DFT results

We ran r2SCAN+rVV10 on an Al atom (in C3H11AlN; bonded to 2 H and N, and to 3 Mo of the surface) of reacted AlH3(NMe3) (split into C3H11AlN (on Mo) and H (on Mo)) on pristine molybdenum (110) substrate (adsorbate coverage of 0.89 per nm²) (remark: other products may be lower) and found that its shortest Al-H bond distance is 1.80 Å, its maximum Al–H bond length is 1.81 Å, its r(Al-N) is 1.99 Å, its shortest Al–Mo bond length to the surface is 2.55 Å, its longest adsorbate–surface Al–Mo bond is 2.67 Å and its height above the topmost non-hydrogen atom of the adsorbate-free surface is 2.0 Å.
When the splitting of surface-bound C$_{6}$H$_{6}$ into surface-bound cyclo[CCHCHCHCHCH] and one H adatom on the (111) face of platinum is calculated with harmonic transition-state theory on optB88-vdW//rev-vdW-DF2 (remark: the same calculation in rev-vdW-DF2 missed its lab check on barriers), the log10(k$_{f}$/s⁻¹) at 200 °C is -2.3, the log10(k$_{f}$/s⁻¹) at 300 °C is 0.5, the log10(k$_{f}$/s⁻¹) at 400 °C is 2.5, the log10 of the reverse rate coefficient in s⁻¹ per surface site at 300 °C, for unit coverages of the reacting species is 7.5 and the log10 of the reactive sticking coefficient at 300 °C is -1.7.
We ran optB88-vdW//rev-vdW-DF2 on the reaction ZrF$_{2}$* → ZrF* + F* on Al-terminated D023-ZrAl$_{3}$(110) (remark: this method puts whole depositions too far uphill) and found that its energy change of the surface reaction, each species adsorbed on its own is 0.15 eV.
When a regular As-As bond with added S near the interface of Al2O3 on As-terminated In0.5Ga0.5As(001) (1.2 Å into the In0.5Ga0.5As from interface 1, the upper As-terminated (001) face of In0.5Ga0.5As against Al2O3) is calculated with HSE (remark: one site in one model; this method missed its lab check), the isotropic As-75 hyperfine coupling constant of the atom with the largest spin density, charge state -1 is 615.3 MHz.
When CO adsorbed at the bare (110) facet of IrO$_{2}$ (adsorbed without dissociation, 0.83/nm²) is calculated with r2SCAN+rVV10 (remark: the thin slab distorts), the min. d(C–Ir), adsorbate C to surface Ir is 1.85 Å and the largest-magnitude change in C-O bond length on adsorption (signed) is 0.012 Å.
We ran optB88-vdW//rev-vdW-DF2 on Ir(cod)Cp adsorbed on Ir(100) (cod: 1,5-cyclooctadiene) (remark: the same calculation in rev-vdW-DF2 missed its lab check on binding energies) and found that its ΔG of adsorption at 200 °C and a pressure of 10 Pa, harmonic adsorbate model is -0.38 eV, its ΔG of adsorption at 300 °C and a pressure of 10 Pa, harmonic adsorbate model is -0.10 eV and its ΔG of adsorption at 400 °C and a pressure of 10 Pa, harmonic adsorbate model is 0.17 eV.
We ran harmonic transition-state theory on r2SCAN+rVV10//rev-vdW-DF2 on the reaction Cu(acac)2* → Cu(acac)* + acac* on Al/Cu-terminated θ-CuAl2(101) (acac: acetylacetonate) (remark: the same calculation in rev-vdW-DF2 missed its lab check on barriers; it probably has a faster way to split; no saddle was found on the path; further bonds break past the saddle) and found that its log10(k$_{f}$/s⁻¹) at 200 °C is 13.0, its log10(k$_{f}$/s⁻¹) at 300 °C is 13.1, its log10(k$_{f}$/s⁻¹) at 400 °C is 13.1, its log10 of the reverse rate coefficient in s⁻¹ per surface site at 300 °C, for unit coverages of the reacting species is 8.7 and its log10 of the reactive sticking coefficient at 300 °C is 0.0.
When C substituting for Sb at the Al core of a 30° Shockley partial in AlSb (space group F$\bar{4}$3m, no. 216) (Burgers vector 1/6⟨112⟩, line along ⟨110⟩, glide plane (111), core structure: glide set, with its core atoms paired along the line, one defect per 17.5 Å of line) is calculated with HSE06 on r2SCAN geometries (remark: the same calculation in r2SCAN missed its lab check in Si; includes the potential of a charged line, which depends on the cell), the E$_{b}$ to the dislocation (q = -1, E$_{b}$ > 0 attractive) is 0.32 eV.
We ran r²SCAN on wurtzite ZnO with Sc on 8.33% of the cation sites and compensating vacancies on 4.17% of the cation sites (stress-free, one quasi-random Zn42Sc4O48 cell, single domain) (remark: not checked against measurements) and found that its elastic tensor component C$_{11}$ is 186 GPa, its elastic tensor component C$_{12}$ is 117 GPa, its elastic tensor component C$_{13}$ is 97 GPa, its elastic tensor component C$_{33}$ is 154 GPa and its elastic tensor component C$_{44}$ is 38 GPa.
When Al-site Si at the coincidence interface of IrAl(110) on O-terminated α-quartz SiO$_{2}$(0001) (substituting for Al 0.3 Å from the interface plane, towards the SiO2, one solute atom per 1.27 nm², matched at 10:6 surface cells, rotated by 0°, SiO2 strained by 1.4% and -0.6%) is calculated with r²SCAN (remark: not checked against measurements; an idealized interface, with no sites tried inside the SiO2; the partner has distorted; the host has moments that may be an artifact), the solute binding energy relative to a substitutional site in bulk IrAl, negative if bound is -1.18 eV.
When one impact of a neutral 25 eV Ar atom on partially F-exchanged H–Si(100)-(2×1), one H per dimer atom before 3.4 exchanges of H for F per nm² (incident at 0° to the surface normal, trajectory 1.44 Å from F (height 1.5 Å above the top) and 1.75 Å from a top-level Si, 0 K slab, depth zero at the host's highest atom and increasing inward) is calculated with r2SCAN molecular dynamics (remark: one trajectory, not a mean), the projectile depth position (t = 1.2 fs) is -4.34 Å, the projectile depth position (t = 7.1 fs) is -3.69 Å, the projectile depth position (t = 13 fs) is -3.04 Å, the projectile depth position (t = 19 fs) is -2.41 Å, the projectile depth position (t = 25.4 fs) is -1.81 Å and the projectile depth position (t = 32.1 fs) is -1.20 Å.
We ran r²SCAN on an O atom (bonded to 2 In and 2 Zn; 3.43 Å from the defect) at interstitial H (charge -1; as a hydroxyl; nearest metals Zn at 2.5 Å, Zn at 2.8 Å, In at 2.8 Å, In at 2.8 Å and Zn at 2.8 Å) in amorphous indium gallium zinc oxide with an atomic ratio of In:Ga:Zn = 5:1:3 (remark: not checked against measurements; a learned potential made the glass; it may ionize in a larger cell; metals trap two of the electrons, and in HSE06 such forms are almost never as stable as charge +1; includes a lasting rearrangement of the glass; without the cell's charged background, about 0.2 eV higher per unit of positive charge; with the core hole its sign may differ) and found that its O 1s XPS binding energy shift (initial-state approximation) referenced to the mean of all O sites in the defect-free film is 0.31 eV and its initial-state O 1s core-level binding energy shift relative to the same atom in the defect-free structure is 0.05 eV.
When an ordered alloy formed by replacing 1 out of every 16 Ru atoms with Si in Ru (space group P6$_{3}$/mmc, no. 194) (cell formula Ru$_{15}$Si, SG P$\bar{6}$m2, charge 0, tensile axis [0001], other σ$_{ij}$ = 0) is calculated with GGA-PBEsol, the true stress at 1% tensile strain is 5.18 GPa, the true stress at 2.5% tensile strain is 12.4 GPa, the true stress at 5% tensile strain is 22.8 GPa, the true stress at 7.5% tensile strain is 31.2 GPa, the true stress at 10% tensile strain is 37.2 GPa and the true stress at 11.2% tensile strain is 38.3 GPa.
When an O atom (bonded to 1 In and 3 Zn at 1.96 to 2.14 Å) in a-In-Zn-O (cation ratio In:Zn = 1:3) (defect-free, melt-quenched sample 6) is calculated with HSE06 on r2SCAN geometries (remark: such values missed their lab check; a learned potential made the glass), the ¹⁷O QCC (C_Q) is -3.06 MHz.
We ran r2SCAN+rVV10 on the reaction Zr(acnac)* + F* + Hacnac(g) → Zr(acnac)2* + HF(g) (acnac = 4-iminopent-2-en-2-olate) at a top Zr atom (originally bonded to 6 F) on β-ZrF4(100) (1.54 nm² cell) (remark: not checked against measurements; a state may be metastable; crowded by its periodic images) and found that its ΔE$_{rxn}$ for the ligand-uptake step is 0.30 eV.
We ran PBEsol on HSE06 geometries on Be on Si's site next to Sc on Si's site in 4H-SiC (space group P63mc) (4H polytype, charge 0, spin 1/2, on the quasi-cubic site of Si and the quasi-cubic site of Si, about C1 symmetry, nucleus: C with 1 C at 1.50 Å, 2 Si at 1.90 to 1.91 Å and 1 Be at 1.91 Å, with the most spin) and found that its isotropic ¹³C hyperfine coupling constant is 11.2 MHz, its axial component b of the carbon-13 hyperfine tensor (A∥ = a + 2b) is 20.1 MHz and its N↑ − N↓ in the atom's Voronoi cell is 0.214 electrons.
We ran PBE0-D3(BJ) on r2SCAN+rVV10 geometries on the reaction Si-C + H2S → Si-SH + H-C of one molecule with one Si-C bond in OSG (SiCOH) with a Si-CH$_{2}$-Si to Si-O-Si ratio of 1:3 (Si$_{32}$C$_{16}$O$_{48}$H$_{32}$ cell) (scission of one 1.85 Å bond chosen for its low-lying transition state, with 2 O and 2 C around the attacked silicon and 2 H and 2 Si around the leaving carbon, whose other bonds lie 106°, 111° and 114° from it) (remark: the same calculation in r2SCAN+rVV10 missed its lab check on reaction energies; the glass is a bond-switching model) and found that its ΔE$_{r}$ with respect to the isolated gas molecule and the empty glass host (exothermic if < 0) is 0.25 eV.
When Si on Ga's site next to a vacancy of P in zinc-blende GaP (space group F-43m) (charge +1, spin 1/2, about Cs symmetry, nucleus: Ga with 4 P at 2.36 to 2.37 Å, 7.66 Å from the atom with the most spin, mean of 2 alike) is calculated with DD-PBE0 on HSE06 geometries (remark: this charge is never the stable one), the N↑ − N↓ in the atom's Voronoi cell is 0.010 electrons.
When the C$_{O}$–Cl$_{O}$ center in α-Al$_{2}$O$_{3}$ (charge 0, spin 1/2, about C1 symmetry, nucleus: Cl with 4 Al at 2.15 to 2.28 Å, part of the defect, 2.62 Å from the atom with the most spin) is calculated with HSE (remark: the isotropic part lacks core polarization; in a test radical the isotropic part was over 25% off the all-electron value), the isotropic part of the ³⁵Cl hyperfine interaction is 59.1 MHz and the axial part b of the chlorine-35 hyperfine interaction (where A∥ = a + 2b) is 7.11 MHz.
When Mo_4 on NH-terminated TiN(111), NH filling every site of the next N layer is calculated with r2SCAN+rVV10 (remark: an idealized termination; this method missed its lab check; reactions weren't searched for, so a lower one may exist), the energy of the surface-bond-breaking configuration relative to the lowest-energy intact configuration is -3.90 eV.
When an O atom (bonded to 3 Ga and 1 Zn; 3.23 Å from the defect) at interstitial H (charge +1; as a hydroxyl; nearest metals Ga at 2.3 Å, Ga at 2.8 Å, Ga at 2.9 Å, Zn at 2.9 Å and Ga at 3.1 Å) in a-Ga-Zn-O (cation ratio Ga:Zn = 5:1) is calculated with HSE06 on r2SCAN geometries (remark: such values missed their lab check; a learned potential made the glass), the ¹⁷O QCC (C_Q) is -2.45 MHz.
When the recoil ejection of Mo from the surface of monolayer of MoS2, then modified (S replaced by O: 8.6 per nm²) (kick along the outward normal to the Mo atom, which has 3 Mo-S and 3 Mo-O bonds to the surface and lies 1.63 Å below the highest atom, 1.40 nm² cell at 0 K) is calculated with PBEsol on r2SCAN geometries (remark: not checked against measurements), the unrelaxed binding energy of Mo (cost of removal as a neutral atom, all atoms fixed) is 14.75 eV.
When Au$_{i}$ in zinc blende BN is calculated with r²SCAN (remark: the spin is unsure; a lower state may be missing; the guest may have taken a host atom's site), the unpaired-spin count for q = +2 is 1, the unpaired-spin count for q = +1 is 0.0, the unpaired-spin count for q = -1 is 0.0 and the Au local moment for q = +2 (PAW sphere) is 0.29 μB.
When the gas-phase oxidative addition IrCp(CO) + HBr → IrHCpBr(CO) is calculated with PW6B95-D3(BJ)//ωB97X-D3(BJ) (remark: the same calculation in ωB97M-V missed its lab check on activation energies; strong spin-orbit coupling is left out), the 298 K activation enthalpy for the triplet channel measured from the separated-reactant asymptote is -30.5 kJ/mol.